First-principles data

r²SCAN+rVV10 predicts that ML HfS₂ on an Y(0001) electrode (remark: the sheet didn't stay whole) has a unrelaxed work of separation of 2.84 J/m², a spacing of 1.72 Å, a work function of the contact of 3.37 eV and a change of vacuum level on adding the sheet of 1.82 eV. r²SCAN+rVV10 predicts that ML α-In₂Se₃ (octahedral In down) on a Mo(110) electrode (remark: the sheet didn't stay whole) has a unrelaxed work of separation of 5.02 J/m², a spacing of 1.96 Å, a work function of the contact of 4.67 eV and a change of vacuum level on adding the sheet of -0.285 eV. r²SCAN+rVV10 predicts that ML HfS₂ on a Ta(100) electrode (remark: the sheet didn't stay whole) has a unrelaxed work of separation of 2.62 J/m², a spacing of 1.87 Å, a work function of the contact of 3.98 eV and a change of vacuum level on adding the sheet of 1.06 eV. r²SCAN+rVV10 predicts that ML PdSe₂ on an Al(110) electrode (remark: the sheet didn't stay whole) has a unrelaxed work of separation of 1.85 J/m², a spacing of 2.02 Å, a work function of the contact of 4.14 eV and a change of vacuum level on adding the sheet of 0.866 eV. r²SCAN+rVV10 predicts that ML MoSSe (Se side down) on a CoSi₂(110) electrode has a unrelaxed work of separation of 0.581 J/m², a spacing of 2.91 Å, a work function of the contact of 5.04 eV and a change of vacuum level on adding the sheet of 0.164 eV. r²SCAN+rVV10 gives ML α-In₂Se₃ (tetrahedral In down) on a Pt₃Sn(111) electrode a unrelaxed work of separation of 0.496 J/m², a spacing of 2.98 Å, a work function of the contact of 5.14 eV and a change of vacuum level on adding the sheet of 0.948 eV. r²SCAN+rVV10 predicts that monolayer SnSe2 on NiAl(110) (remark: the sheet didn't stay whole) has a unrelaxed work of separation of 4.20 J/m², a spacing of 1.95 Å, a work function of the contact of 4.89 eV and a change of vacuum level on adding the sheet of 0.607 eV. r²SCAN+rVV10 predicts that ML GeSe on a Td-WTe₂ electrode has a unrelaxed work of separation of 0.324 J/m², a spacing of 3.31 Å, a work function of the contact of 4.64 eV and a change of vacuum level on adding the sheet of 0.0921 eV. r²SCAN+rVV10 predicts that ML arsenene on a Ti(0001) electrode (remark: the sheet didn't stay whole) has a unrelaxed work of separation of 4.39 J/m², a spacing of 1.92 Å, a work function of the contact of 4.57 eV and a change of vacuum level on adding the sheet of -0.119 eV. r²SCAN+rVV10 gives monolayer InSe on Pt(100) a unrelaxed work of separation of 1.30 J/m², a spacing of 2.15 Å, a work function of the contact of 5.81 eV and a change of vacuum level on adding the sheet of -1.07 eV. r²SCAN+rVV10 gives monolayer MoSe2 on Ti2CCl2 a unrelaxed work of separation of 0.282 J/m², a spacing of 3.37 Å, a work function of the contact of 4.62 eV and a change of vacuum level on adding the sheet of 0.117 eV. r²SCAN+rVV10 predicts that ML GaTe on an Os(0001) electrode has a unrelaxed work of separation of 1.24 J/m², a spacing of 2.53 Å, a work function of the contact of 5.50 eV and a change of vacuum level on adding the sheet of -1.18 eV.